{"compound": "amorphous In-Ga-Zn-O (In:Ga:Zn = 3:1:2)", "system": "Ga atom (bonded to 4 O; 3.47 Å from the defect) at an O vacancy (charge 0; the missing O was bonded to 4 In; nearest metals In at 2.0 Å, In at 2.1 Å, In at 2.2 Å, In at 2.6 Å and Ga at 3.5 Å)", "method": "r2SCAN", "remark": "such values missed their lab check; a learned potential made the glass; includes a lasting rearrangement of the glass", "⁷¹Ga C_Q [MHz]": 16.3, "electric field gradient asymmetry parameter": 0.68}
{"compound": "the gas-phase dissociative ionization e⁻ + AsH2(hmds) → AsH2⁺ + hmds + 2 e⁻", "system": "hmds: bis(trimethylsilyl)amido", "method": "PBE0-D3(BJ)//ωB97X-D3(BJ)", "remark": "not checked against measurements", "0 K thermochemical limit for the reaction [eV]": 12.33}
{"compound": "amorphous In-Ga-Zn-O (In:Ga:Zn = 5:1:3)", "system": "H atom (neighbours In at 1.85 Å (which has 4 O), In at 2.03 Å (5 O); nearest O at 2.43 and 2.44 Å) at an O vacancy holding one H (charge -1; as H on metal; the missing O was bonded to 4 In; nearest metals In at 1.8 Å, In at 1.9 Å, In at 2.1 Å, In at 2.8 Å and Ga at 3.7 Å)", "method": "HSE06 on r2SCAN geometries", "remark": "such values missed their lab check, which had only other elements; a learned potential made the glass; it may ionize in a larger cell; metals trap two of the electrons, and in HSE06 such forms are almost never as stable as charge +1", "nuclear quadrupole coupling constant C_Q of ²H [MHz]": 0.046, "electric field gradient asymmetry parameter": 0.49}
{"compound": "4H-SiC", "system": "nearest-neighbor V_Si–S_C pair, 4H polytype, charge +1, spin 3/2, on the hexagonal site of Si and the quasi-cubic site of C, about Cs symmetry, nucleus: Si with 4 C at 1.84 to 1.89 Å, 1.84 Å from the atom with the most spin", "method": "r2SCAN on HSE06 geometries", "remark": "a state with opposed spins is lower; the ground state is unsure", "local spin population from Voronoi analysis [electrons]": 0.006}